DFT results

compound	symmetry	functional	electron–hole binding energy of the lowest direct excitonic state [eV]	spectral position of the lowest-energy bright exciton [eV]	n(589 nm) with excitonic effects
WCaSrO5	P1	HSE06+BSE	1.870	3.619	2.019